Task: estimate the r2SCAN+SOC result for the (100) surface of CrB-type LaGa (Cmcm) (8.9 Å film).
Answer: work function 2.87 eV